Simulation summary

At the r2SCAN+rVV10 level, a (0001)-oriented surface of rhombohedral YSiTe3 in R-3 shows a semilocal IP of 5.97 eV and an E_vac − E_CBM (semilocal DFT) of 4.71 eV.
At the r2SCAN+rVV10 level, the (010) surface of ScClF2 in Cmcm shows a semilocal IP of 8.73 eV and an E_vac − E_CBM (semilocal DFT) of 4.34 eV.
At the r2SCAN+rVV10 level, a (0001)-oriented surface of trigonal Mg5O4(OH)F in P-3m1 (against: CdTe) shows a semilocal IP of 8.95 eV and an E_vac − E_CBM (semilocal DFT) of 7.07 eV.
At the r2SCAN+rVV10 level, a (10-10)-oriented surface of β-beryllium nitride shows a semilocal IP of 5.22 eV and an E_vac − E_CBM (semilocal DFT) of 1.25 eV.